Computed values

With HSE06+D3, we obtain for Al2SeSBr2 (space group No. 2) a computed Eg of 4.31 eV.

With PET-MAD-S 1.6 (machine-learned potential), we obtain for NbNiPt (space group No. 15) (+4.5% equibiaxial strain in (001), other strain components zero) (remark: without LO-TO splitting) a highest phonon wavenumber at q = 0 (without LO–TO splitting) of 254 cm⁻¹.

With r²SCAN+D3(BJ), we obtain for HfTiSn2S4Se4 (space group No. 1) an enthalpy of formation of -0.98 eV atom⁻¹.

Calculations on MgGeP2 (space group P-4m2) (-1.5% uniaxial strain along [100]) with PBEsol on HSE06 bands+SOC yield a mean mobility of electrons over crystal directions at room temperature of 1082 cm2/V·s, a μn (∥ stress, 300 K) of 649.6 cm2/V·s, a mean transverse electron mobility (⊥ to the loading axis, 300 K) of 1298 cm2/V·s, an orientation-averaged mobility of holes at room temperature of 72.54 cm2/V·s, a hole mobility along the stress direction at room temperature of 177.0 cm2/V·s and an average μh normal to the stress axis at room temperature of 20.32 cm2/V·s.

Calculations on GaAlO3 (space group No. 148) with r²SCAN yield an average volume per atom of 9.1 Å³ per atom.

Calculations on PdAu4Sn (space group C2/m) with PBEsol yield a min. optical phonon freq. at Γ (imag. as negative) of 52.64 cm⁻¹.

Calculations on Ag2ScGe (space group No. 123) with HSE06 yield a min. optical phonon freq. at Γ (imag. as negative) of 61.10 cm⁻¹.

With PET-MAD-S 1.6 (machine-learned potential), we obtain for CuAgGeS2Te (space group No. 8) (-1.5% (010) biaxial strain) an E_strained − E_unstrained of 3.449 meV/atom and an average in-plane stress (tensile positive) of -1.586 GPa.

Calculations on Cs2AgAs (space group Cmcm) (+4.5% biaxial strain in the (001) plane) with PET-OMAD-S (machine-learned potential) yield an average volume per atom of 37.0 Å³ per atom.

Calculations on HfPd2P2 (space group P-3m1) with PBEsol yield an electrical resistivity at 300 K of 21.4 μΩ·cm.

Calculations on MoZn2Al (space group No. 123) (under +4.5% shear between [100] and [001]) with LDA yield a min. optical phonon freq. at Γ (imag. as negative) of 165.1 cm⁻¹.

Calculations on zinc-blende magnesium selenide (+0.75% (111) biaxial strain) with r²SCAN yield an E_strained − E_unstrained of 0.828 meV/atom and an average in-plane stress (tensile positive) of 0.692 GPa.

With OFR2, we obtain for Ir6Zn3ZrAl2 (space group No. 71) (-1.5% (100) biaxial strain) a computed Eg of 0.00 eV.

Calculations on Pb3Ge2Si (space group No. 156) (cell parameters taken from Sn3Ge2Si) with HISS yield a computed Eg of 0.00 eV.

With r²SCAN, we obtain for Ag3As (silver arsenide) (space group No. 59) a DOS within ~0.2 eV of EF of 0.200 states/eV per atom.

Calculations on alpha-cadmium sulfate (at 4 GPa) with PET-OMAD-S (machine-learned potential) yield a Hill shear modulus of 28.92 GPa, an isotropic Young's modulus in the Voigt–Reuss–Hill (VRH) scheme of 78.44 GPa, a VRH Poisson's ratio of 0.356, a polycrystalline longitudinal sound velocity of 5.106 km/s, an isotropic aggregate VS of 2.414 km/s and a Debye temperature derived from elastic moduli of 357.0 K.